DFT results

When one Cl2 molecule in densified SiO<sub>2</sub> glass (at the migration bottleneck of one glass model, inside a ring with 9 Si and 9 O members, centred 1.96 Å from the nearest atom before gas insertion, tightest contact 2.59 Å from guest Cl to host O) is calculated with PBE0-D3(BJ) on r2SCAN+rVV10 geometries (remark: not checked against measurements; the glass is a bond-switching model; for the intact gas, which may also react with the glass), the permeation barrier (highest point on the lowest-barrier path through the glass, relative to the free gas) is 2.55 eV and the migration barrier from the lowest-energy site to the highest saddle point on the most favorable path through the glass is 2.58 eV.
When one CH4 molecule in porous organosilicate glass (SiCOH) with a CH3:Si ratio of 2:3 (Si<sub>27</sub>C<sub>18</sub>O<sub>45</sub>H<sub>54</sub> model) (at the bottleneck in one periodic cell, closest contact 2.90 Å between H of the gas and H of the glass, opening centred 3.16 Å from the nearest atom of the undisturbed structure) is calculated with PBE0-D3(BJ) on r2SCAN+rVV10 geometries (remark: not checked against measurements; the glass is a bond-switching model), the permeation barrier (highest point on the lowest-barrier path through the glass, relative to the free gas) is -0.16 eV and the migration barrier from the lowest-energy site to the highest saddle point on the most favorable path through the glass is 0.06 eV.